Simulation summary

Crystal & Space group & System & Theory & Remark & Result \\
\hline
Hf2NiPt9 & P4/mmm & - & r2SCAN & - & unsigned quadrupole coupling constant (QCC) of Ni 5.88 MHz; position of the highest-frequency peak in the nickel NQR spectrum 3.19 MHz \\
amorphous TiO2 & - & interstitial C, mean over sites & r2SCAN & the same calculation in HSE06 failed its lab check; a learned potential made the glass & (−/0) thermodynamic transition level above the valence band edge 2.90 eV; (2−/−) thermodynamic transition level above the valence band edge 2.97 eV \\
BaAlSi5O2N7 & P1, no. 1 & - & r2SCAN & - & r.m.s. amplitude of vibration of nitrogen parallel to the a axis at 298 K 0.064 Å; root-mean-square displacement of nitrogen atoms along b at 298 K 0.075 Å; 298 K rms displacement ⟨u_c²⟩^(1/2) of nitrogen atoms 0.075 Å \\
Ba4MgGa3 & Pmm2, no. 25 & - & r2SCAN & - & distance to the convex hull 72 meV/atom; E_coh 2.62 eV atom⁻¹; density of states at the Fermi level 0.91 per eV per atom; Sommerfeld constant without mass enhancement 17.20 mJ/(mol K²); crystallographic density D_x 4.38 g/cm^3 \\
BaNiIrGe2 & I-4m2 & 193Ir Mössbauer spectrum & r2SCAN & - & ΔE_Q(Ir) 0.56 mm/s; principal component of the electric field gradient at the iridium site 3.66 ×10²¹ V/m²; EFG asymmetry parameter η at the Ir site 0.00 \\
KV(HPO3)2 & Cmc21, no. 36 & evaluated at temperature T = 300 K & r2SCAN+U & - & wavenumber below which modes carry 50% of the heat in a polycrystal with 100 nm grains 79 cm⁻¹; wavenumber below which modes carry 90% of the heat in a polycrystal with 100 nm grains 274 cm⁻¹ \\
chalcopyrite CuAlS2 & I-42d & Gd on Cu's site & r2SCAN with HSE06 band edges & 4f levels left out & (+/2+) thermodynamic transition level above the valence band edge 1.77 eV; (+/2+) thermodynamic transition level below the conduction band edge 1.39 eV; (0/+) thermodynamic transition level above the valence band edge 1.89 eV; (0/+) thermodynamic transition level below the conduction band edge 1.27 eV; (−/0) thermodynamic transition level below the conduction band edge 0.39 eV \\
BN(0001) [P63/mmc] deposited on PbS(100) [Fm-3m] & - & - & r2SCAN+rVV10 with HSE06 band edges & - & conduction band offset (BN relative to PbS) 2.92 eV \\